Formula  Case  Theory  Remark  Result
reaction Al(acac)* → Al* + acac* on Al/Sc-terminated Al3Sc(111)  acac: acetylacetonate  harmonic transition-state theory on r²SCAN+rVV10//rev-vdW-DF2  the same calculation in rev-vdW-DF2 missed its lab check on barriers; DFT didn't follow the whole path  decadic logarithm of the forward rate coefficient in s⁻¹ at 200 °C 0.9; decadic logarithm of the forward rate coefficient in s⁻¹ at 300 °C 2.7; decadic logarithm of the forward rate coefficient in s⁻¹ at 400 °C 4.1; log10 of the reverse reaction rate per site in s⁻¹ at unit coverages and 300 °C 2.1
the reaction CH2C(O)O* → CH2CO* + O* on Cu(111)  -  harmonic transition-state theory on optB88-vdW//rev-vdW-DF2  the same calculation in rev-vdW-DF2 missed its lab check on barriers  decadic logarithm of the forward rate coefficient in s⁻¹ at 200 °C 4.6; decadic logarithm of the forward rate coefficient in s⁻¹ at 300 °C 6.4; decadic logarithm of the forward rate coefficient in s⁻¹ at 400 °C 7.5; log10 of the reverse reaction rate per site in s⁻¹ at unit coverages and 300 °C 12.9
reaction CH* → C* + H* on N-terminated ε-TaN(10-11)  -  harmonic transition-state theory on r²SCAN+rVV10//rev-vdW-DF2  the same calculation in rev-vdW-DF2 missed its lab check on barriers  decadic logarithm of the forward rate coefficient in s⁻¹ at 200 °C -7.5; decadic logarithm of the forward rate coefficient in s⁻¹ at 300 °C -3.9; decadic logarithm of the forward rate coefficient in s⁻¹ at 400 °C -1.3; log10 of the reverse reaction rate per site in s⁻¹ at unit coverages and 300 °C 1.2
surface reaction CH3NCH2_ads → CH3NCH_ads + H_ads on tetragonal MoSi2(110) terminated by both Mo and Si atoms  -  harmonic transition-state theory on r²SCAN+rVV10//rev-vdW-DF2  the same calculation in rev-vdW-DF2 missed its lab check on barriers  decadic logarithm of the forward rate coefficient in s⁻¹ at 200 °C 7.3; decadic logarithm of the forward rate coefficient in s⁻¹ at 300 °C 8.4; decadic logarithm of the forward rate coefficient in s⁻¹ at 400 °C 9.2; log10 of the reverse reaction rate per site in s⁻¹ at unit coverages and 300 °C 6.9; log10 of the reaction probability per gas-surface collision at 300 °C 0.0